Computed values

Compound & Symmetry & System & Functional & Remark & Result \\
\hline
In$_4$GaP$_4$As & Imm2, no. 44 & using the In$_4$GaP$_4$Sb cell parameters & r2SCAN meta-GGA & - & avg. NN distance r$_{NN}$ 2.557 Å; average nearest-neighbor distance at the 4-coordinate As site 2.646 Å \\
Ti$_3$S$_5$Se & Cm, no. 8 & - & r2SCAN+rVV10 & - & average nearest-neighbor distance at the 6-coordinate Ti site 2.441 Å \\
In$_7$Al & P$\bar{6}$m2, no. 187 & - & DFT (PBEsol) & - & cell volume per atom 24.7 Å³/atom \\
Au2CrInO4 & C2/m & - & DFT (PBEsol) & not the ground state; doubtful: the gap is so narrow that the bands may be crossed or inverted & calculated bandgap energy 0.12 eV \\
ScTiRu & P$\bar{6}$2m, no. 189 & - & r2SCAN meta-GGA & - & formation energy -0.42 eV per atom \\
AlGaF$_6$ & R$\bar{3}$, no. 148 & - & DFT (PBEsol) & - & calculated bandgap energy 6.15 eV \\
SnGePAs & R3m, no. 160 & - & DFT-LDA & - & near-Fermi-level density of states (DOS, window half-width ≈ 0.2 eV) 0.370 states/eV per atom; Fermi-surface average of v$_F$ 7.636 10⁵ m/s \\
InGa$_5$Sb$_6$ & P3m1, no. 156 & - & PET-OMat-S (machine-learned potential) & - & cell volume per atom 31.1 Å³/atom \\